DFT results

When NH2 adsorbed on fluorinated monoclinic HfO2(001) with 7.6 bridging F per nm² (coverage 0.95 per nm², intact) is calculated with r2SCAN+rVV10 (remark: one of several forms of this termination; the surface is metastable, as it has a lower form), the total Bader charge summed over the adsorbate atoms, net of nuclear charge is 0.06 e, the change in vacuum level on adsorption is -0.74 eV and the absolute value of the Hirshfeld magnetic moment on the adsorbate is 0.92 μ_B.